DFT results

r²SCANh gives ordered Mg0.5Zn0.5SiAs2 in #82 a calculated band gap of 1.93 eV.
G0W0 with spin-orbit coupling predicts that ordered Mg0.75Zn0.25Te in #215 has a calculated band gap of 3.22 eV.